niobium molybdenum selenide (NbMo3Se8) (Pmm2)
functional: PBE+D3(BJ)
remark: doubtful
electronic DOS in a window of about ±0.4 eV centered on the Fermi energy: 0.279 states/eV per atom

titanium platinum sulfide (TiPtS4) (P-3m1), point defect Ga(Ti), 1 in 4
functional: GFN1-xTB (tight binding)
electronic DOS in a window of about ±0.4 eV centered on the Fermi energy: 0.432 states/eV per atom

Fe-Co compound Fe3Co (P4/mmm), point defect Mn(Co), 25% Mn
functional: r²SCAN
electronic DOS in a window of about ±0.4 eV centered on the Fermi energy: 0.615 states/eV per atom
spin polarisation of the electronic states near the Fermi level: -26.29 %
total spin magnetic moment of the cell: 39.09 μ_B
largest on-site spin moment: 2.774 μ_B

zirconium titanium carbide (ZrTiC2) (P4/mmm)
functional: DFT-LDA
electronic DOS in a window of about ±0.4 eV centered on the Fermi energy: 0.167 states/eV per atom

Nb-W-Mo compound NbWMo (P3m1), point defect Mo(Nb)⁰, 27-atom cell
functional: r²SCAN+D3(BJ)-ATM
electronic DOS in a window of about ±0.4 eV centered on the Fermi energy: 0.453 states/eV per atom

platinum (Pt), point defect B(i)⁰, 27-atom cell
functional: DFT-LDA
remark: doubtful
electronic DOS in a window of about ±0.4 eV centered on the Fermi energy: 1.351 states/eV per atom

Nb2CSn MAX phase (P63/mmc), point defect N(C), 12.5% N
functional: GGA-PBEsol
electronic DOS in a window of about ±0.4 eV centered on the Fermi energy: 0.490 states/eV per atom

titanium vanadium oxide (TiVO4) (P-421m), point defect Bi(V), 1 in 4
functional: WC
electronic DOS in a window of about ±0.4 eV centered on the Fermi energy: 0.275 states/eV per atom
spin polarisation of the electronic states near the Fermi level: 76.40 %
total spin magnetic moment of the cell: 2 μ_B
largest on-site spin moment: 0.909 μ_B

La2MgIn9 (P-3m1)
functional: WC
electronic DOS in a window of about ±0.4 eV centered on the Fermi energy: 0.499 states/eV per atom

Hf2ZrTiN4 (P2/m), O substituting for N (next to 3 Hf, 2 Ti and 1 Zr), 6.25% O
functional: r²SCAN
electronic DOS in a window of about ±0.4 eV centered on the Fermi energy: 0.349 states/eV per atom

Si7C3Ge4 (R3m)
functional: r²SCAN
electronic DOS in a window of about ±0.4 eV centered on the Fermi energy: 0.093 states/eV per atom

VTiS2Se2 (P3m1), point defect Cl(S) (next to 3 Ti), 12.5% Cl
functional: GGA-PBEsol
electronic DOS in a window of about ±0.4 eV centered on the Fermi energy: 0.520 states/eV per atom
spin polarisation of the electronic states near the Fermi level: -5.60 %
total spin magnetic moment of the cell: 2.761 μ_B
largest on-site spin moment: 0.773 μ_B

tantalum tungsten molybdenum selenide (TaW2MoSe8) (Pmm2), point defect Vac(Se)⁰ (site 3 of 4), 24-atom cell
functional: rev-vdW-DF2
electronic DOS in a window of about ±0.4 eV centered on the Fermi energy: 0.188 states/eV per atom

lithium iron phosphide (LiFeP) (P4/nmm), point defect Se(P), 1 in 8
functional: GGA-PBE
electronic DOS in a window of about ±0.4 eV centered on the Fermi energy: 0.469 states/eV per atom

MoHfCN (P3m1)
functional: DFT-LDA
electronic DOS in a window of about ±0.4 eV centered on the Fermi energy: 0.360 states/eV per atom

SnGe7 (Amm2), As substituting for Ge (site 2 of 5), 14.3% As
functional: GGA-PBE
electronic DOS in a window of about ±0.4 eV centered on the Fermi energy: 0.251 states/eV per atom